DFT results

## Sr2SiO4 (Pnma)
DFT (r2SCAN) results
formation energy: -3.25 eV per atom
experimental value: formation enthalpy -2305 kJ/mol (orthorhombic, 298 K)

## RbSc7Ta2B16O2 (R-3m, no. 166)
r2SCAN+rVV10 results
formation energy: -1.21 eV per atom

## CaO2 (C2/c, no. 15)
hybrid DFT (HSE06) results
formation energy: -1.98 eV per atom
experimental value: CaO2 (C11, I4/mmm): formation enthalpy -652.7 kJ/mol (298.15 K)

## HfPd2Zn (Fm-3m, no. 225)
DFT (r2SCAN) results
formation energy: -0.68 eV per atom

## LaBiSbI3 (P3)
r2SCAN+rVV10 results
formation energy: -1.08 eV per atom

## Cd16Be3SnS20 (I-4, no. 82)
r2SCANh results
formation energy: -0.83 eV per atom

## Na2Ta8C9 (R-3m, no. 166)
DFT (r2SCAN) results
formation energy: -0.46 eV per atom

## KLaSiO4 (Pnma, no. 62)
DFT (r2SCAN) results
formation energy: -3.20 eV per atom

## Ta5Ge3 (I4/mcm, no. 140)
DFT (r2SCAN) results
formation energy: -0.40 eV per atom

## ordered Ba1.5Sr1.5InIrO6 (R32, no. 155)
DFT (r2SCAN) results
formation energy: -2.28 eV per atom

## LiZn5Ta5O17(SO4) (Cc, no. 9)
r2SCANh results
formation energy: -2.39 eV per atom

## ordered Mg0.25Cd0.75Te (P-43m, no. 215)
r2SCAN+rVV10 results
formation energy: -0.64 eV per atom